Relaxed structures from a DFT study of SiH2Cl2 adsorbed on bare Nb(110)

They can include metastable forms and reference structures, such as a clean host or a free molecule. Learned potentials proposed many of the starting structures, and made any amorphous part.

A slab (Cl2H2Nb64Si), relaxed in r2SCAN+rVV10 with the first 32 atoms held:
69
Lattice="11.4108 0 0 -3.8036 10.7582 0 0 0 28" pbc="T T F"
Nb 0.951 1.345 5
Nb 3.804 1.345 5
Nb 6.656 1.345 5
Nb 9.509 1.345 5
Nb 0 4.034 5
Nb 2.853 4.034 5
Nb 5.705 4.034 5
Nb 8.558 4.034 5
Nb -0.951 6.724 5
Nb 1.902 6.724 5
Nb 4.755 6.724 5
Nb 7.607 6.724 5
Nb -1.902 9.413 5
Nb 0.951 9.413 5
Nb 3.804 9.413 5
Nb 6.656 9.413 5
Nb 0 0 7.329
Nb 2.853 0 7.329
Nb 5.705 0 7.329
Nb 8.558 0 7.329
Nb -0.951 2.689 7.329
Nb 1.902 2.689 7.329
Nb 4.755 2.689 7.329
Nb 7.607 2.689 7.329
Nb -1.902 5.379 7.329
Nb 0.951 5.379 7.329
Nb 3.804 5.379 7.329
Nb 6.656 5.379 7.329
Nb -2.853 8.069 7.329
Nb 0 8.069 7.329
Nb 2.853 8.069 7.329
Nb 5.705 8.069 7.329
Nb 0.951 1.345 9.649
Nb 3.801 1.344 9.646
Nb 6.656 1.345 9.627
Nb 9.512 1.345 9.646
Nb 5.705 4.037 9.646
Nb 8.54 4.009 9.613
Nb 4.755 6.724 9.649
Nb 0.969 9.439 9.613
Nb 3.804 9.411 9.646
Nb 0.012 4.035 9.703
Nb 2.86 4.029 9.69
Nb -0.95 6.724 9.661
Nb 1.906 6.713 9.703
Nb 7.604 6.735 9.703
Nb -1.913 9.413 9.704
Nb 6.65 9.418 9.69
Nb 2.84 0.02 11.876
Nb 8.486 0.051 11.904
Nb 11.35 0.058 11.91
Nb 1.963 2.631 11.91
Nb 4.827 2.639 11.904
Nb -0.938 2.67 11.876
Nb 7.609 2.692 11.899
Nb 3.879 5.341 11.91
Nb 6.633 5.385 11.876
Nb 9.495 5.359 11.853
Nb 0.015 8.088 11.853
Nb 2.876 8.063 11.876
Nb 5.631 8.107 11.91
Nb 1.9 10.755 11.899
Nb 1.061 5.301 12.135
Nb 8.449 8.146 12.134
Si -0.95 6.723 13.736
H -1.901 5.375 13.782
H 0.005 8.069 13.782
Cl 0.598 5.628 14.838
Cl -2.488 7.812 14.848

A slab (Cl2H2Nb64Si), relaxed in r2SCAN+rVV10 with the first 32 atoms held:
69
Lattice="11.4108 0 0 -3.8036 10.7582 0 0 0 28" pbc="T T F"
Nb 0.951 1.345 5
Nb 3.804 1.345 5
Nb 6.656 1.345 5
Nb 9.509 1.345 5
Nb 0 4.034 5
Nb 2.853 4.034 5
Nb 5.705 4.034 5
Nb 8.558 4.034 5
Nb -0.951 6.724 5
Nb 1.902 6.724 5
Nb 4.755 6.724 5
Nb 7.607 6.724 5
Nb -1.902 9.413 5
Nb 0.951 9.413 5
Nb 3.804 9.413 5
Nb 6.656 9.413 5
Nb 0 0 7.329
Nb 2.853 0 7.329
Nb 5.705 0 7.329
Nb 8.558 0 7.329
Nb -0.951 2.689 7.329
Nb 1.902 2.689 7.329
Nb 4.755 2.689 7.329
Nb 7.607 2.689 7.329
Nb -1.902 5.379 7.329
Nb 0.951 5.379 7.329
Nb 3.804 5.379 7.329
Nb 6.656 5.379 7.329
Nb -2.853 8.069 7.329
Nb 0 8.069 7.329
Nb 2.853 8.069 7.329
Nb 5.705 8.069 7.329
Nb 0.95 1.338 9.616
Nb 6.655 1.328 9.642
Nb 9.516 1.346 9.64
Nb 3.803 1.355 9.635
Nb 2.85 4.028 9.649
Nb -0.942 6.736 9.618
Nb -1.909 9.412 9.628
Nb 6.652 9.424 9.631
Nb 0.002 4.029 9.67
Nb 5.723 4.027 9.687
Nb 8.564 4.021 9.705
Nb 1.912 6.736 9.674
Nb 4.75 6.736 9.675
Nb 7.609 6.704 9.668
Nb 0.935 9.421 9.67
Nb 3.784 9.413 9.704
Nb 0.026 0.025 11.891
Nb 2.807 0.035 11.889
Nb 5.602 0.057 11.936
Nb -0.888 2.603 11.899
Nb 7.63 2.609 11.943
Nb 1.879 2.669 11.929
Nb 4.768 2.664 11.881
Nb -1.82 5.402 11.943
Nb 0.905 5.436 11.879
Nb -2.825 8.043 11.859
Nb -0.076 8.107 11.86
Nb 5.792 8.143 11.876
Nb 8.569 0.019 11.98
Nb 3.717 5.281 11.953
Nb 6.621 5.399 12.044
Nb 2.896 8.018 12.063
H 3.317 3.604 13.001
Si 4.831 6.678 13.711
Cl 8.243 4.255 13.786
Cl 3.227 9.925 13.84
H 4.859 6.795 15.203

A slab (Cl2H2Nb64Si), relaxed in r2SCAN+rVV10 with the first 32 atoms held:
69
Lattice="11.4108 0 0 -3.8036 10.7582 0 0 0 28" pbc="T T F"
Nb 0.951 1.345 5
Nb 3.804 1.345 5
Nb 6.656 1.345 5
Nb 9.509 1.345 5
Nb 0 4.034 5
Nb 2.853 4.034 5
Nb 5.705 4.034 5
Nb 8.558 4.034 5
Nb -0.951 6.724 5
Nb 1.902 6.724 5
Nb 4.755 6.724 5
Nb 7.607 6.724 5
Nb -1.902 9.413 5
Nb 0.951 9.413 5
Nb 3.804 9.413 5
Nb 6.656 9.413 5
Nb 0 0 7.329
Nb 2.853 0 7.329
Nb 5.705 0 7.329
Nb 8.558 0 7.329
Nb -0.951 2.689 7.329
Nb 1.902 2.689 7.329
Nb 4.755 2.689 7.329
Nb 7.607 2.689 7.329
Nb -1.902 5.379 7.329
Nb 0.951 5.379 7.329
Nb 3.804 5.379 7.329
Nb 6.656 5.379 7.329
Nb -2.853 8.069 7.329
Nb 0 8.069 7.329
Nb 2.853 8.069 7.329
Nb 5.705 8.069 7.329
Nb 0.944 1.347 9.62
Nb 3.803 1.338 9.639
Nb 6.669 1.338 9.631
Nb 9.518 1.348 9.615
Nb 8.584 4.021 9.633
Nb -1.937 9.432 9.649
Nb 3.82 9.422 9.606
Nb 6.634 9.428 9.625
Nb 0.002 4.045 9.653
Nb 2.874 4.033 9.674
Nb 5.728 4.01 9.672
Nb 1.897 6.723 9.708
Nb 4.767 6.7 9.715
Nb 7.599 6.72 9.694
Nb -0.978 6.752 9.719
Nb 0.931 9.417 9.658
Nb 2.931 8.254 11.831
Nb 2.777 0.032 11.876
Nb 5.661 0.028 11.894
Nb 8.559 0.038 11.905
Nb 11.338 0.044 11.893
Nb -0.925 2.645 11.898
Nb 1.964 2.645 11.897
Nb 4.852 2.594 11.867
Nb 7.704 2.647 11.899
Nb 6.753 5.24 11.917
Nb 0.919 5.276 11.935
Nb 8.433 8.204 11.917
Nb 9.487 5.343 11.982
Nb -0.02 8.127 12.033
Nb 5.715 8.102 11.989
Nb 3.752 5.354 12.081
H 2.311 4.276 13.011
Si 1.88 6.91 13.641
Cl 5.501 6.35 13.826
Cl -1.701 7.09 13.812
H 1.913 6.791 15.134

A slab (Cl2H2Nb64Si), relaxed in rev-vdW-DF2 with the first 32 atoms held:
69
Lattice="11.4062 0 0 -3.8021 10.7539 0 0 0 27.9888" pbc="T T F"
Nb 0.951 1.345 4.998
Nb 3.803 1.345 4.998
Nb 6.653 1.345 4.998
Nb 9.505 1.345 4.998
Nb 0 4.032 4.998
Nb 2.852 4.032 4.998
Nb 5.703 4.032 4.998
Nb 8.555 4.032 4.998
Nb -0.951 6.721 4.998
Nb 1.901 6.721 4.998
Nb 4.753 6.721 4.998
Nb 7.604 6.721 4.998
Nb -1.901 9.409 4.998
Nb 0.951 9.409 4.998
Nb 3.803 9.409 4.998
Nb 6.653 9.409 4.998
Nb 0 0 7.326
Nb 2.852 0 7.326
Nb 5.703 0 7.326
Nb 8.555 0 7.326
Nb -0.951 2.688 7.326
Nb 1.901 2.688 7.326
Nb 4.753 2.688 7.326
Nb 7.604 2.688 7.326
Nb -1.901 5.377 7.326
Nb 0.951 5.377 7.326
Nb 3.803 5.377 7.326
Nb 6.653 5.377 7.326
Nb -2.852 8.066 7.326
Nb 0 8.066 7.326
Nb 2.852 8.066 7.326
Nb 5.703 8.066 7.326
Nb 6.654 1.344 9.637
Nb 8.539 4.011 9.621
Nb 0.966 9.431 9.621
Nb 0.951 1.344 9.655
Nb 3.797 1.345 9.652
Nb 9.51 1.343 9.652
Nb 0.009 4.037 9.702
Nb 2.852 4.033 9.691
Nb 5.7 4.037 9.652
Nb -0.95 6.721 9.672
Nb 1.9 6.711 9.702
Nb 4.753 6.721 9.655
Nb 7.605 6.731 9.703
Nb -1.91 9.405 9.703
Nb 3.805 9.405 9.652
Nb 6.654 9.41 9.692
Nb 2.84 0.013 11.882
Nb 8.5 0.039 11.9
Nb 11.358 0.047 11.916
Nb 1.949 2.641 11.916
Nb 4.807 2.65 11.9
Nb -0.938 2.676 11.882
Nb 7.608 2.695 11.893
Nb 3.863 5.347 11.916
Nb 6.638 5.384 11.882
Nb 9.49 5.355 11.876
Nb 0.016 8.087 11.876
Nb 2.868 8.058 11.882
Nb 5.643 8.095 11.916
Nb 1.897 10.748 11.893
Nb 1.052 5.305 12.119
Nb 8.453 8.137 12.121
H 9.496 5.369 13.82
Si -0.952 6.723 13.77
H 0.006 8.076 13.82
Cl 0.619 5.611 14.851
Cl -2.522 7.834 14.85

A slab (Cl2H2Nb64Si), relaxed in vdW-DF2 with the first 32 atoms held:
69
Lattice="11.7131 0 0 -3.9044 11.0433 0 0 0 28.742" pbc="T T F"
Nb 0.976 1.381 5.133
Nb 3.905 1.381 5.133
Nb 6.832 1.381 5.133
Nb 9.761 1.381 5.133
Nb 0 4.141 5.133
Nb 2.929 4.141 5.133
Nb 5.856 4.141 5.133
Nb 8.785 4.141 5.133
Nb -0.976 6.902 5.133
Nb 1.952 6.902 5.133
Nb 4.881 6.902 5.133
Nb 7.809 6.902 5.133
Nb -1.952 9.662 5.133
Nb 0.976 9.662 5.133
Nb 3.905 9.662 5.133
Nb 6.832 9.662 5.133
Nb 0 0 7.523
Nb 2.929 0 7.523
Nb 5.856 0 7.523
Nb 8.785 0 7.523
Nb -0.976 2.76 7.523
Nb 1.952 2.76 7.523
Nb 4.881 2.76 7.523
Nb 7.809 2.76 7.523
Nb -1.952 5.521 7.523
Nb 0.976 5.521 7.523
Nb 3.905 5.521 7.523
Nb 6.832 5.521 7.523
Nb -2.929 8.283 7.523
Nb 0 8.283 7.523
Nb 2.929 8.283 7.523
Nb 5.856 8.283 7.523
Nb 0.973 1.376 9.895
Nb 3.909 1.383 9.927
Nb 6.85 1.368 9.893
Nb 9.767 1.375 9.872
Nb 0.02 4.147 9.949
Nb 5.856 4.136 9.927
Nb 8.793 4.138 9.9
Nb 1.953 6.881 9.949
Nb 4.883 6.907 9.894
Nb 7.784 6.919 9.926
Nb -1.976 9.681 9.926
Nb 0.982 9.657 9.9
Nb 3.911 9.659 9.872
Nb 6.82 9.672 9.904
Nb 2.925 4.144 9.997
Nb -0.991 6.912 9.965
Nb 2.898 0.04 12.203
Nb 8.773 0.009 12.182
Nb 11.673 0.047 12.215
Nb -0.941 2.722 12.2
Nb 4.993 2.681 12.198
Nb 7.845 2.724 12.195
Nb 6.785 5.537 12.203
Nb 9.691 5.45 12.246
Nb 2.977 8.262 12.2
Nb 5.799 8.304 12.215
Nb 0.044 8.372 12.246
Nb 1.999 11.021 12.195
Nb 1.978 2.673 12.274
Nb 3.996 5.527 12.274
Nb 8.666 8.367 12.275
Nb 0.87 5.597 12.44
H -0.606 4.418 13.28
H 1.49 7.38 13.279
Si -1.388 7.193 14.04
Cl 2.584 4.384 14.215
Cl -1.167 7.039 16.138

A slab (Cl2H2Nb64Si), relaxed in rev-vdW-DF2 with the first 32 atoms held:
69
Lattice="11.4062 0 0 -3.8021 10.7539 0 0 0 27.9888" pbc="T T F"
Nb 0.951 1.345 4.998
Nb 3.803 1.345 4.998
Nb 6.653 1.345 4.998
Nb 9.505 1.345 4.998
Nb 0 4.032 4.998
Nb 2.852 4.032 4.998
Nb 5.703 4.032 4.998
Nb 8.555 4.032 4.998
Nb -0.951 6.721 4.998
Nb 1.901 6.721 4.998
Nb 4.753 6.721 4.998
Nb 7.604 6.721 4.998
Nb -1.901 9.409 4.998
Nb 0.951 9.409 4.998
Nb 3.803 9.409 4.998
Nb 6.653 9.409 4.998
Nb 0 0 7.326
Nb 2.852 0 7.326
Nb 5.703 0 7.326
Nb 8.555 0 7.326
Nb -0.951 2.688 7.326
Nb 1.901 2.688 7.326
Nb 4.753 2.688 7.326
Nb 7.604 2.688 7.326
Nb -1.901 5.377 7.326
Nb 0.951 5.377 7.326
Nb 3.803 5.377 7.326
Nb 6.653 5.377 7.326
Nb -2.852 8.066 7.326
Nb 0 8.066 7.326
Nb 2.852 8.066 7.326
Nb 5.703 8.066 7.326
Nb 0.948 1.339 9.623
Nb 6.656 1.328 9.648
Nb 9.512 1.345 9.643
Nb 3.803 1.353 9.643
Nb -0.94 6.731 9.626
Nb -1.905 9.406 9.635
Nb 6.65 9.42 9.635
Nb 0.001 4.03 9.671
Nb 2.848 4.027 9.653
Nb 5.718 4.027 9.69
Nb 8.558 4.022 9.709
Nb 1.912 6.731 9.674
Nb 4.746 6.733 9.678
Nb 7.605 6.701 9.673
Nb 0.938 9.415 9.674
Nb 3.783 9.41 9.706
Nb 0.024 0.018 11.892
Nb 2.812 0.032 11.889
Nb 5.606 0.057 11.936
Nb -0.887 2.607 11.894
Nb 1.881 2.674 11.929
Nb 4.777 2.663 11.888
Nb -1.832 5.392 11.948
Nb 0.908 5.433 11.886
Nb -2.821 8.037 11.866
Nb -0.063 8.097 11.873
Nb 5.786 8.137 11.882
Nb 8.571 0.013 11.978
Nb 7.631 2.618 11.95
Nb 3.716 5.283 11.955
Nb 6.607 5.404 12.044
Nb 2.889 8.02 12.061
H 3.328 3.602 13.008
Si 4.815 6.685 13.731
Cl 8.183 4.292 13.806
Cl 3.222 9.926 13.848
H 4.847 6.789 15.234

A slab (Cl2H2Nb64Si), relaxed in vdW-DF2 with the first 32 atoms held:
69
Lattice="11.7131 0 0 -3.9044 11.0433 0 0 0 28.742" pbc="T T F"
Nb 0.976 1.381 5.133
Nb 3.905 1.381 5.133
Nb 6.832 1.381 5.133
Nb 9.761 1.381 5.133
Nb 0 4.141 5.133
Nb 2.929 4.141 5.133
Nb 5.856 4.141 5.133
Nb 8.785 4.141 5.133
Nb -0.976 6.902 5.133
Nb 1.952 6.902 5.133
Nb 4.881 6.902 5.133
Nb 7.809 6.902 5.133
Nb -1.952 9.662 5.133
Nb 0.976 9.662 5.133
Nb 3.905 9.662 5.133
Nb 6.832 9.662 5.133
Nb 0 0 7.523
Nb 2.929 0 7.523
Nb 5.856 0 7.523
Nb 8.785 0 7.523
Nb -0.976 2.76 7.523
Nb 1.952 2.76 7.523
Nb 4.881 2.76 7.523
Nb 7.809 2.76 7.523
Nb -1.952 5.521 7.523
Nb 0.976 5.521 7.523
Nb 3.905 5.521 7.523
Nb 6.832 5.521 7.523
Nb -2.929 8.283 7.523
Nb 0 8.283 7.523
Nb 2.929 8.283 7.523
Nb 5.856 8.283 7.523
Nb 0.974 1.376 9.88
Nb 3.907 1.388 9.896
Nb 6.834 1.364 9.907
Nb 9.764 1.382 9.9
Nb -0.002 4.138 9.928
Nb 2.924 4.135 9.903
Nb 5.87 4.138 9.945
Nb -0.967 6.911 9.884
Nb 1.968 6.91 9.931
Nb 4.872 6.915 9.935
Nb 7.806 6.886 9.927
Nb -1.955 9.659 9.889
Nb 0.965 9.667 9.93
Nb 6.827 9.676 9.889
Nb 8.784 4.134 9.972
Nb 3.888 9.662 9.968
Nb 0.013 0.017 12.195
Nb 2.894 0.028 12.19
Nb 5.75 0.06 12.243
Nb -0.905 2.669 12.191
Nb 4.906 2.727 12.187
Nb 1.94 2.754 12.239
Nb 0.924 5.577 12.185
Nb -2.896 8.259 12.163
Nb -0.059 8.306 12.178
Nb 5.934 8.348 12.207
Nb 8.803 0.023 12.292
Nb 7.83 2.699 12.26
Nb 3.819 5.43 12.282
Nb -1.889 5.545 12.266
Nb 6.761 5.569 12.352
Nb 2.97 8.218 12.37
H 3.433 3.685 13.307
Si 4.94 6.863 14.076
Cl 8.372 4.431 14.196
Cl 3.291 10.216 14.235
H 4.976 6.958 15.569
